DFT results

amorphous In-Ga-Zn oxide (In:Ga:Zn = 1:3:6), Ga atom (bonded to 4 O; 3.39 Å from the defect) at an O vacancy holding two H (charge +2; as one H on metal and a hydroxyl; the missing O was bonded to 1 Ga and 3 Zn; nearest metals Ga at 1.6 Å, Zn at 2.1 Å, Zn at 2.1 Å, Zn at 2.6 Å and In at 3.4 Å)
functional: HSE06 on r2SCAN geometries
remark: such values missed their lab check; a learned potential made the glass
quadrupole coupling C_Q of ⁷¹Ga: -20.2 MHz

amorphous Ga-Zn oxide (Ga:Zn = 2:1), Ga atom (bonded to 4 O at 1.81 to 1.87 Å) (the highest in coupling of 3 such), defect-free, quenched sample 3
functional: LAK on r2SCAN geometries
remark: such values missed their lab check; a learned potential made the glass
quadrupole coupling C_Q of ⁷¹Ga: 21.0 MHz

a-In-Ga-O (cation ratio In:Ga = 1:5), Ga atom (bonded to 5 O; 1.87 Å from the defect) at an O vacancy (charge +2; the missing O was bonded to 3 Ga; nearest metals Ga at 1.9 Å, Ga at 1.9 Å, Ga at 2.0 Å, Ga at 3.5 Å and Ga at 3.6 Å)
functional: HSE06 on r2SCAN geometries
remark: such values missed their lab check; a learned potential made the glass
quadrupole coupling C_Q of ⁷¹Ga: -25.2 MHz

amorphous In-Ga-Zn-O (In:Ga:Zn = 3:2:1), Ga atom (bonded to 4 O; 3.48 Å from the defect) at an O vacancy holding one H (charge -1; as H on metal; the missing O was bonded to 4 In; nearest metals In at 1.9 Å, In at 2.1 Å, In at 2.4 Å, In at 2.9 Å and Ga at 3.5 Å)
functional: HSE06 on r2SCAN geometries
remark: such values missed their lab check; a learned potential made the glass; it may ionize in a larger cell; metals trap two of the electrons, and in HSE06 such forms are almost never as stable as charge +1
quadrupole coupling C_Q of ⁷¹Ga: 22.7 MHz

a-In-Ga-O (cation ratio In:Ga = 1:1), Ga atom (bonded to 4 O at 1.82 to 1.88 Å), sample 7, generated by quenching, no defect introduced
functional: r2SCAN with semicore states
remark: such values missed their lab check; a learned potential made the glass
quadrupole coupling C_Q of ⁷¹Ga: 11.1 MHz

Ga2O3 (amorphous), Ga atom (bonded to 5 O; 3.10 Å from the defect) at interstitial H (charge -1; as a hydroxyl; nearest metals Ga at 2.3 Å, Ga at 2.5 Å, Ga at 2.7 Å, Ga at 2.8 Å and Ga at 3.0 Å)
functional: HSE06 on r2SCAN geometries
remark: such values missed their lab check; a learned potential made the glass; metals trap two of the electrons; includes a lasting rearrangement of the glass
quadrupole coupling C_Q of ⁷¹Ga: -12.2 MHz

amorphous In-Ga-Zn oxide (In:Ga:Zn = 4:1:1), Ga atom (bonded to 4 O; 3.94 Å from the defect) at an O vacancy (charge 0; the missing O was bonded to 4 In; nearest metals In at 1.6 Å, In at 1.9 Å, In at 2.0 Å, In at 2.7 Å and In at 3.6 Å)
functional: LAK on r2SCAN geometries
remark: such values missed their lab check; a learned potential made the glass
quadrupole coupling C_Q of ⁷¹Ga: 20.6 MHz

amorphous In-Ga oxide (In:Ga = 1:2), Ga atom (bonded to 4 O; 3.23 Å from the defect) at interstitial H (charge -1; as a hydroxyl; nearest metals Ga at 2.4 Å, Ga at 2.5 Å, Ga at 2.5 Å, In at 2.9 Å and Ga at 3.2 Å)
functional: LAK on r2SCAN geometries
remark: such values missed their lab check; a learned potential made the glass; metals trap two of the electrons, and in HSE06 such forms are almost never as stable as charge +1
quadrupole coupling C_Q of ⁷¹Ga: -14.6 MHz

a-Ga-Zn-O (cation ratio Ga:Zn = 5:1), Ga atom (bonded to 4 O at 1.83 to 1.87 Å) (the 2nd highest in coupling of 3 such), sample 7, generated by quenching, no defect introduced
functional: LAK on r2SCAN geometries
remark: such values missed their lab check; a learned potential made the glass
quadrupole coupling C_Q of ⁷¹Ga: -8.7 MHz

amorphous In-Ga-Zn-O (In:Ga:Zn = 2:1:3), Ga atom (bonded to 4 O; 3.39 Å from the defect) at interstitial H (charge +1; as a hydroxyl; nearest metals Zn at 2.4 Å, In at 2.7 Å, In at 2.7 Å, Zn at 2.9 Å and Zn at 3.0 Å)
functional: HSE06 on r2SCAN geometries
remark: such values missed their lab check; a learned potential made the glass
quadrupole coupling C_Q of ⁷¹Ga: -10.4 MHz

a-Ga-Zn-O (cation ratio Ga:Zn = 1:1), Ga atom (bonded to 4 O at 1.80 to 1.90 Å) (the lower in coupling of 2 such), sample 4, generated by quenching, no defect introduced
functional: r2SCAN with semicore states
remark: such values missed their lab check; a learned potential made the glass
quadrupole coupling C_Q of ⁷¹Ga: -13.1 MHz

amorphous In-Ga-Zn oxide (In:Ga:Zn = 1:4:1), Ga atom (bonded to 4 O at 1.80 to 1.94 Å), defect-free, quenched sample 7
functional: r2SCAN with semicore states
remark: such values missed their lab check; a learned potential made the glass
quadrupole coupling C_Q of ⁷¹Ga: -26.2 MHz

amorphous In-Ga-Zn-O (In:Ga:Zn = 2:3:1), Ga atom (bonded to 4 O; 2.63 Å from the defect) at interstitial H (charge +1; as a hydroxyl; nearest metals Ga at 2.6 Å, In at 2.7 Å, In at 2.7 Å, Zn at 3.2 Å and Ga at 3.2 Å)
functional: HSE06 on r2SCAN geometries
remark: such values missed their lab check; a learned potential made the glass; includes a lasting rearrangement of the glass
quadrupole coupling C_Q of ⁷¹Ga: 16.3 MHz

amorphous In-Ga-Zn-O (In:Ga:Zn = 1:3:2), Ga atom (bonded to 4 O; 3.49 Å from the defect) at an O vacancy (charge 0; the missing O was bonded to 2 Ga and 2 Zn; nearest metals Zn at 1.5 Å, Ga at 1.5 Å, Zn at 2.3 Å, Ga at 2.3 Å and Ga at 3.5 Å)
functional: LAK on r2SCAN geometries
remark: such values missed their lab check; a learned potential made the glass
quadrupole coupling C_Q of ⁷¹Ga: -20.1 MHz

amorphous In-Ga-Zn-O (In:Ga:Zn = 1:2:1), Ga atom (bonded to 4 O; 3.93 Å from the defect) at an O vacancy with one H 3.3 Å away (charge -1; as H on metal; the missing O was bonded to 2 Ga and 1 Zn; the metals nearest to the vacant site are In at 1.5 Å, Ga at 1.8 Å, Zn at 2.1 Å, In at 3.2 Å and Ga at 3.3 Å)
functional: LAK on r2SCAN geometries
remark: such values missed their lab check; a learned potential made the glass; metals trap two of the electrons, and in HSE06 such forms are almost never as stable as charge +1; the sign means little, as η is near 1
quadrupole coupling C_Q of ⁷¹Ga: -11.6 MHz

a-Ga-Zn-O (cation ratio Ga:Zn = 1:2), Ga atom (bonded to 4 O at 1.83 to 1.95 Å), sample 7, generated by quenching, no defect introduced
functional: r2SCAN with semicore states
remark: such values missed their lab check; a learned potential made the glass; the sign means little, as η is near 1
quadrupole coupling C_Q of ⁷¹Ga: -13.8 MHz

amorphous In-Ga-Zn-O (In:Ga:Zn = 2:1:1), Ga atom (bonded to 5 O at 1.89 to 2.02 Å), sample 8, generated by quenching, no defect introduced
functional: LAK on r2SCAN geometries
remark: such values missed their lab check; a learned potential made the glass
quadrupole coupling C_Q of ⁷¹Ga: 16.8 MHz

amorphous InGaZnO4 (cooled at 270 K/ps), Ga atom (bonded to 5 O; 3.35 Å from the defect) at interstitial H (charge +1; as a hydroxyl; nearest metals Ga at 2.4 Å, Zn at 2.5 Å, Ga at 3.2 Å, Ga at 3.3 Å and In at 3.4 Å)
functional: LAK on r2SCAN geometries
remark: such values missed their lab check; a learned potential made the glass; the sign means little, as η is near 1
quadrupole coupling C_Q of ⁷¹Ga: -19.8 MHz

amorphous In-Ga oxide (In:Ga = 2:1), Ga atom (bonded to 4 O; 3.59 Å from the defect) at interstitial H (charge -1; as a hydroxyl; nearest metals Ga at 2.5 Å, In at 2.5 Å, In at 2.9 Å, In at 2.9 Å and Ga at 2.9 Å)
functional: LAK on r2SCAN geometries
remark: such values missed their lab check; a learned potential made the glass; metals trap two of the electrons, and in HSE06 such forms are almost never as stable as charge +1; includes a lasting rearrangement of the glass; the sign means little, as η is near 1
quadrupole coupling C_Q of ⁷¹Ga: 17.5 MHz